Calculated properties

- bare monoclinic HfO2(-111), surface Hf atom (bonded to 5 O, and to O of the adsorbate; 1.0 Å below the adsorbate-free surface's top heavy atom) beside intact adsorbed acetone, coverage 0.76 per nm²: PBEsol ΔSCF on r2SCAN+rVV10 geometries (remark: its lab check passed, but had no case like this; a bond of the surface opens; less sure for a transition metal in a compound) core-level Hf 4f7/2 binding-energy shift (relative to the substrate's own line) -0.27 eV